GGA-PBEsol run on In3Al2Sb2As3 [R3m], -2% uniaxial strain along [1-100] (remark: without LO-TO splitting) finished: maximum zone-center phonon frequency (no LO-TO splitting) = 355 cm⁻¹
r²SCAN run on orthorhombic MoCu5 [Cmmm, No. 65] (remark: without LO-TO splitting) finished: maximum zone-center phonon frequency (no LO-TO splitting) = 262 cm⁻¹
r2SCAN+rVV10 run on monoclinic ZrMoSe2Te2 [P2/m, No. 10] (remark: without LO-TO splitting) finished: maximum zone-center phonon frequency (no LO-TO splitting) = 253 cm⁻¹
PET-OMat-S (machine-learned potential) run on tetragonal MgPtPd2 [P4/mmm, No. 123], (001)-plane biaxial strain: +2%, cell clamped out of plane (remark: without LO-TO splitting) finished: maximum zone-center phonon frequency (no LO-TO splitting) = 241 cm⁻¹
r²SCAN run on tetragonal Ir5Ni [P4/mmm, No. 123] (remark: without LO-TO splitting) finished: maximum zone-center phonon frequency (no LO-TO splitting) = 254 cm⁻¹
r²SCAN run on rhombohedral HgHfF6 [R-3, No. 148] (remark: doubtful: it relaxed to a cell whose proportions differ from the given one's by over 8%; without LO-TO splitting) finished: maximum zone-center phonon frequency (no LO-TO splitting) = 618 cm⁻¹
r²SCAN run on In2Al2N3P [Cm], +0.5% uniaxial strain along [001] (remark: without LO-TO splitting) finished: maximum zone-center phonon frequency (no LO-TO splitting) = 685 cm⁻¹
GGA-PBEsol run on orthorhombic VNi [Cmmm, No. 65], constrained to the VRh lattice (remark: without LO-TO splitting) finished: maximum zone-center phonon frequency (no LO-TO splitting) = 237 cm⁻¹
GGA-PBEsol run on orthorhombic ZrRhNiCu [Pmmm, No. 47] (remark: without LO-TO splitting) finished: maximum zone-center phonon frequency (no LO-TO splitting) = 243 cm⁻¹
GGA-PBEsol run on tetragonal AlB2N3 [P-4m2, No. 115], at 1.5 GPa (remark: without LO-TO splitting) finished: maximum zone-center phonon frequency (no LO-TO splitting) = 1156 cm⁻¹
r²SCAN run on Ga5P4Sb [R3m], at 6 GPa (remark: without LO-TO splitting) finished: maximum zone-center phonon frequency (no LO-TO splitting) = 409 cm⁻¹
r2SCAN+D3(BJ)-ATM run on cubic Ba2GaNbO6 [Fm-3m, No. 225], biaxial ε_∥ = -3%, (111) plane (remark: without LO-TO splitting) finished: maximum zone-center phonon frequency (no LO-TO splitting) = 824 cm⁻¹
SOGGA11 run on orthorhombic Pb2SrS3 [Immm, No. 71], constrained to the Ba2SrS3 lattice (remark: without LO-TO splitting) finished: maximum zone-center phonon frequency (no LO-TO splitting) = 161 cm⁻¹
PET-OMat-S (machine-learned potential) run on tetragonal Mo2CuAl [P4/mmm, No. 123], constrained to the Ti2CuAl lattice (remark: without LO-TO splitting) finished: maximum zone-center phonon frequency (no LO-TO splitting) = 340 cm⁻¹
SevenNet-l3i5 (machine-learned potential) run on Ag3SO4F [P-43m], -1% uniaxial strain along [110] (remark: without LO-TO splitting) finished: maximum zone-center phonon frequency (no LO-TO splitting) = 955 cm⁻¹
r²SCAN run on tetragonal ZrTiPd [P4/nmm, No. 129] (remark: without LO-TO splitting) finished: maximum zone-center phonon frequency (no LO-TO splitting) = 294 cm⁻¹